Computed values

Task: estimate the DFT (r2SCAN) result for trigonal Nb₃Fe₈Ir (P3m1, no. 156).
Answer: mean Bader charge (Nb) 1.03 e, mean Bader charge (Fe) -0.24 e and mean Bader charge (Ir) -1.21 e

Q: What does r2SCAN+rVV10 give for BaYBr4 (C2/c)?
A: The mean Bader charge (Ba) is 1.56 e, the mean Bader charge (Y) is 1.56 e and the mean Bader charge (Br) is -0.78 e.

Task: estimate the DFT (r2SCAN) result for hexagonal Sc₃SiN₂ (P6₃/mmc, no. 194).
Answer: mean Bader charge (Sc) 1.72 e, mean Bader charge (Si) -1.28 e and mean Bader charge (N) -1.93 e

Task: estimate the r2SCAN+rVV10 result for tetragonal ordered Cs₂Te₀.₈S₀.₂ (I4/m, no. 87).
Answer: mean Bader charge (Cs) 0.74 e, mean Bader charge (Te) -1.47 e and mean Bader charge (S) -1.52 e

Q: What does DFT (r2SCAN) give for monoclinic Ca₂ScTaN₄ (P2/m, no. 10)?
A: The mean Bader charge (Ca) is 1.42 e, the mean Bader charge (Sc) is 1.90 e, the mean Bader charge (Ta) is 2.56 e and the mean Bader charge (N) is -1.82 e.

Task: estimate the DFT (r2SCAN) result for orthorhombic LiTlPbO₄ (Imma, no. 74).
Answer: mean Bader charge (Li) 0.92 e, mean Bader charge (Tl) 1.57 e, mean Bader charge (Pb) 2.06 e and mean Bader charge (O) -1.14 e

Task: estimate the DFT (r2SCAN) result for hexagonal TbGa₃ (P6₃/mmc, no. 194).
Answer: mean Bader charge (Tb) 1.45 e and mean Bader charge (Ga) -0.48 e

Q: What does DFT (r2SCAN) give for trigonal Mg₆Rh₂Pd (P3̄m1, no. 164)?
A: The mean Bader charge (Mg) is 1.49 e, the mean Bader charge (Rh) is -3.51 e and the mean Bader charge (Pd) is -1.92 e.

Q: What does DFT (r2SCAN) give for tetragonal LaY₂Cu (P4/mmm, no. 123)?
A: The mean Bader charge (La) is -0.22 e, the mean Bader charge (Y) is 1.05 e and the mean Bader charge (Cu) is -1.89 e.

Task: estimate the DFT (r2SCAN) result for orthorhombic RuPtGaAl (Pmmm, no. 47).
Answer: mean Bader charge (Ru) -1.14 e, mean Bader charge (Pt) -1.70 e, mean Bader charge (Ga) 0.70 e and mean Bader charge (Al) 2.14 e

Q: What does DFT (r2SCAN) give for tetragonal Nb₂Pt₉Ag (P4/mmm, no. 123)?
A: The mean Bader charge (Nb) is 1.75 e, the mean Bader charge (Pt) is -0.42 e and the mean Bader charge (Ag) is 0.27 e.

Q: What does DFT (r2SCAN) give for ScRh2Sb2 (Pmmn)?
A: The mean Bader charge (Sc) is 1.58 e, the mean Bader charge (Rh) is -0.88 e and the mean Bader charge (Sb) is 0.09 e.